DFT results

Task: estimate the PBEsol result for the (110) facet of AlV₈Ge₂ (C2/m) (7.9 Å slab).
Answer: work function φ 4.0 eV

Task: estimate the r²SCAN result for the (100) facet of Pd₂CaSiP (I4mm) (8.2 Å slab).
Answer: work function φ 4.1 eV

Q: What does HSE12 give for a (100) film of ScHfSn (about 8 Å thick ({110} on the underlying tetragonal axes))?
A: The work function φ is 3.9 eV.

Task: estimate the optB88-vdW result for the (100) facet of AlGaAg₂Y (P4/nmm) (6.2 Å slab).
Answer: work function φ 3.8 eV

Q: What does HSE06 give for a (110) film of Y4AgAl3 (about 10 Å thick, with In for the outermost Al)?
A: The work function φ is 3.4 eV.

Q: What does WC give for the (100) facet of Cu₂AgNi (I4/mmm) (3.7 Å slab) (remark: doubtful)?
A: The work function φ is 4.5 eV.

Q: What does HSE06 give for the (101) facet of TaMgN₂ (I4₁/amd) (7.7 Å slab) (remark: doubtful)?
A: The work function φ is 2.3 eV.

Q: What does HSE06 give for the (101) surface of MgSc5Ir4 (P4/mmm) (12.3 Å film)?
A: The work function φ is 3.6 eV.

Q: What does r²SCAN+SOC give for the (010) facet of Bi₂AuPtBa (P2₁/m) (9.8 Å slab)?
A: The work function φ is 3.7 eV.

Q: What does PBEsol give for a Bi substitutional on Te (Bi_Te) in a sheet of Ga₂S₂Te (substituted fraction x = 1/12)?
A: The work function φ is 5.3 eV.

Q: What does HISS give for the (110) facet of Ir₂HfSc (P4/mmm) (8.8 Å slab)?
A: The work function φ is 4.4 eV.

Q: What does r²SCAN give for the (101) facet of Zn₃Au₂Nb (P4/mmm) (11.1 Å slab)?
A: The work function φ is 4.7 eV.

Task: estimate the r²SCAN+SOC result for the (110) facet of In₄Hf₃ (P4/mbm) (14.3 Å slab).
Answer: work function φ 4.2 eV

Q: What does BLYP give for the (111) facet of Pb₃Yb (Pm3̄m) (8.3 Å slab)?
A: The work function φ is 3.4 eV.

Q: What does r²SCAN give for the (001) surface of Au2Cu (I4/mmm) (5.5 Å film)?
A: The work function φ is 4.9 eV.

Q: What does PBEsol give for the (112̄0) facet of Sc₂SiSe (R3̄m) (7.6 Å slab)?
A: The work function φ is 4.0 eV.

Q: What does BEEF-vdW give for the (110) surface of Ti2RuAu (P4/mmm) (8.6 Å film)?
A: The work function φ is 4.5 eV.

Q: What does HSE03 give for the (100) surface of V8Cr (I4/mmm) (4.4 Å film)?
A: The work function φ is 3.8 eV.

Task: estimate the PBEsol result for the (001) facet of AlAg (Pmmn) (9.4 Å slab).
Answer: work function φ 4.2 eV

Task: estimate the HSE06 result for the (101) facet of Ga₄V₂Ca (I4/mmm) (12.1 Å slab).
Answer: work function φ 4.7 eV

Q: What does r²SCAN give for the (001) facet of Pd₂Ta (I4/mmm) (8.4 Å slab)?
A: The work function φ is 5.1 eV.

Task: estimate the r²SCAN result for the (0001) surface of HgBi2 (P-3m1) (10.7 Å film).
Answer: work function φ 4.4 eV

Task: estimate the vdW-DF-C09 result for the (101) facet of SnAlMg₄ (P4/mmm) (11.6 Å slab).
Answer: work function φ 3.3 eV

Q: What does WC give for the (110) facet of SnCuSb (F4̄3m) (11.4 Å slab)?
A: The work function φ is 4.4 eV.

Task: estimate the r²SCAN result for the (010) facet of MoTa₅ (Cmmm) (6.9 Å slab).
Answer: work function φ 4.9 eV

Q: What does PBEsol give for the (112̄0) facet of ZrHfCS (R3m) (8.4 Å slab)?
A: The work function φ is 3.5 eV.

Q: What does MS1 give for a sheet of MoZrPdSe₆ (Cm) (2 monolayers) (remark: doubtful)?
A: The work function φ is 5.5 eV.

Task: estimate the r²SCAN result for the (110) surface of CuZnAs (F-43m) (10.1 Å film).
Answer: work function φ 4.8 eV

Q: What does HISS give for the (101̄0) facet of Al₇Zn₂ (P3̄1m) (16.9 Å slab)?
A: The work function φ is 4.1 eV.

Q: What does PBEsol give for the (001) surface of MgV5Ru6 (Immm) (12.6 Å film)?
A: The work function φ is 4.9 eV.

Task: estimate the PBEsol result for the (112̄0) facet of HfBe₂ (P6/mmm) (9.4 Å slab).
Answer: work function φ 4.3 eV

Q: What does MVS give for the (100) facet of Ir₂Ti₂Y (I4/mmm) (6.3 Å slab)?
A: The work function φ is 3.9 eV.